First-principles data

crystal	space group	theory	remark	enthalpy of mixing ΔH_mix from the Immm end members OsOCl2 and OsOBr2 [meV atom⁻¹]
Os2O2Br3Cl	C2, No. 5	TM	doubtful: it includes the strain energy of another functional's geometry	2.238
Os2O2BrCl3	C2, No. 5	DFT-LDA	-	4.280